Q: What does r²SCAN+rVV10 give for a cluster of 6 Bi atoms on Si(111) with each top Si atom bonded to one CH3 (lowest heaped or upright form)?
A: The d_min(Bi-Bi) in the cluster is 3.01 Å, the shortest interatomic distance to H in the surface is 3.20 Å, the total Bader charge of the cluster is 0.07 e, the Σm_Hirshfeld over the cluster atoms (spin only) is 0.0 Bohr magnetons and the metal–support adhesion energy of the whole cluster, with the free cluster held in its adsorbed shape (positive if bound) is 0.66 eV.